First-principles data

compound  system  theory  remark  result
metal-ferroelectric-metal stack of (001)-oriented P4mm PbTiO3 and Pt(001) electrodes at zero bias  17 cation planes thick, ending in PbO, fcc Pt strained to fit the film, abrupt single-domain model, with Ba in place of all the outermost cations at its top interface, polarized toward the top interface, planes counted from the interface that the polarization points away from  r²SCAN+rVV10  not checked against measurements  average Bader charge of the cations in cation plane 13 1.43 e; average Bader charge of the cations in cation plane 14 2.31 e; average Bader charge of the cations in cation plane 15 1.43 e; average Bader charge of the cations in cation plane 16 2.28 e; average Bader charge of the cations in cation plane 17 1.52 e
metal-ferroelectric-metal stack of (001)-oriented P4mm PbTiO3 and Au(001) electrodes at zero bias  16 cation planes thick, ending in TiO2 below and PbO above, fcc Au strained to fit the film, abrupt single-domain model, polarized toward the top interface, reached by spontaneous reversal from the opposite polarity, planes counted from the interface that the polarization points away from  r²SCAN+rVV10  not checked against measurements; the electrode is strained by up to 5.7%  average Bader charge of the cations in cation plane 13 2.31 e; average Bader charge of the cations in cation plane 14 1.43 e; average Bader charge of the cations in cation plane 15 2.30 e; average Bader charge of the cations in cation plane 16 1.21 e